Computed values

| Formula | Case | Method | Remark | Result |
|---|---|---|---|---|
| Ge dangling bond back-bonded to two Ge and one O near the HfO$_2$/Ge(001) interface | 0.4 Å into the Ge from interface 2, the lower (001) face of Ge against HfO2, total charge 0, reaction: Ge-H → bare Ge + H on a nearby anion | r2SCAN | one path at one site in one model; only H's modes are counted; not checked against measurements | zero-point energy contribution to the forward reaction barrier for hydrogen (¹H) -0.088 eV; zero-point vibrational energy (ZPVE) correction to the forward barrier height, deuterium case -0.062 eV; ZPE(transition state) − ZPE(final state) for hydrogen -0.172 eV; ZPE correction to the reverse activation energy (D) -0.121 eV; zero-point energy correction to the reaction energy, with hydrogen 0.084 eV; ZPE correction to ΔE$_{rxn}$ with D in place of H 0.059 eV |
| O vacancy near the interface of SiO$_2$ on a Si$_{0.75}$Ge$_{0.25}$(110) layer strained to the Si lattice | 0.1 Å into the Si0.75Ge0.25 from interface 1, total charge 0, reaction: Si-Si + H2O → Si-OH + H-Si | r2SCAN | one path at one site in one model; an end point may not be fully relaxed; only H's modes are counted; not checked against measurements | zero-point energy contribution to the forward reaction barrier for hydrogen (¹H) -0.144 eV; zero-point vibrational energy (ZPVE) correction to the forward barrier height, deuterium case -0.102 eV; ZPE(transition state) − ZPE(final state) for hydrogen -0.076 eV; ZPE correction to the reverse activation energy (D) -0.054 eV; zero-point energy correction to the reaction energy, with hydrogen -0.068 eV; ZPE correction to ΔE$_{rxn}$ with D in place of H -0.048 eV |
| In dangling bond with two As and one O back bonds near the interface between HfO$_2$ and In-terminated InAs(001) | 0.3 Å into the InAs from interface 1, the upper cation-terminated (001) face of InAs against HfO2, total charge 0, reaction: In• + HCl → In-Cl + H | r2SCAN | one path at one site in one model; the released atom ends up bonded, not free; the start is hardly a minimum; only H's modes are counted, with one too many at the saddle; not checked against measurements | zero-point energy contribution to the forward reaction barrier for hydrogen (¹H) -0.024 eV; zero-point vibrational energy (ZPVE) correction to the forward barrier height, deuterium case -0.017 eV; ZPE(transition state) − ZPE(final state) for hydrogen -0.078 eV; ZPE correction to the reverse activation energy (D) -0.055 eV; zero-point energy correction to the reaction energy, with hydrogen 0.055 eV; ZPE correction to ΔE$_{rxn}$ with D in place of H 0.039 eV |
| reaction Mo((CH3)3CN)2(N(CH3)2)2* + H* → Mo((CH3)3CN)2(N(CH3)2)* + HN(CH3)2* on Si-terminated Mo3Si(110) | - | rev-vdW-DF2 | a lower path, on which other bonds change too, may exist | ZPE correction to the forward barrier -0.08 eV |
| an O vacancy near the interface of Al2O3 on GaN(0001) | 4.8 Å into the amorphous Al2O3 from interface 1, the Ga face, (0001), of GaN against Al2O3, total charge +2, reaction: H in the O vacancy + H on a nearby anion → the vacancy + H2 | r2SCAN | one path at one site in one model; only H's modes are counted, with one too many at the saddle; not checked against measurements | zero-point energy contribution to the forward reaction barrier for hydrogen (¹H) -0.139 eV; zero-point vibrational energy (ZPVE) correction to the forward barrier height, deuterium case -0.098 eV; ZPE(transition state) − ZPE(final state) for hydrogen -0.031 eV; ZPE correction to the reverse activation energy (D) -0.022 eV; zero-point energy correction to the reaction energy, with hydrogen -0.108 eV; ZPE correction to ΔE$_{rxn}$ with D in place of H -0.076 eV |